Computed values

The (010) surface of InAl2N3 (No. 9) (9.7 Å film) was studied in PET-OMat-S (machine-learned potential), where its E_surf equals 1.82 J/m^2.
Within HISS, a neutral Zr vacancy (next to 4 C and 2 N) in HfZr3CN3 (P4mm) (32-atom cell) is found to have a DOS within ~0.4 eV of E_F of 0.164 states/eV per atom.
Within HSE06+D3(BJ), Se substituting for O (next to 1 Mg and 3 Sn) in Mg3Sn2ZnO6 (Pm) (1 in 24) (remark: doubtful: it includes the strain energy of another functional's geometry) is found to have an energy of substitution of 3.65 eV.
The (11-20) surface of BaZrPd2Sb2 (No. 164) (4.6 Å film) was studied in PET-OMAD-S (machine-learned potential), where its E_surf equals 0.95 J/m^2.
Ca2ZrSnPN3 (No. 6) was studied in GAM, where its formation enthalpy equals -0.32 eV atom⁻¹.
Be2SnGeP4 (No. 82) was studied in TASK, where its calculated maximum bandgap in the neighbourhood of the Fermi energy equals 1.376 eV and its calculated HOMO-LUMO energy gap ΔE_HL equals 1.376 eV.
Within rMS-RPBEl, WVO4 (No. 113) is found to have a DOS within ~0.4 eV of E_F of 0.388 states/eV per atom.
Ti3Fe2Ru4Si3 (No. 44) was studied in r2SCAN meta-GGA, where its hole conductivity effective mass (directional harmonic mean) equals 0.280 mₑ, its Hill shear modulus equals 148.7 GPa, its Hill-averaged Young's modulus equals 374.1 GPa, its mixing enthalpy with respect to Fm-3m TiFe2Si and Fm-3m TiRu2Si equals 32.20 meV per atom, its Poisson's ratio (Hill) equals 0.258 and its aggregate compressional wave velocity V_P equals 7.486 km s⁻¹.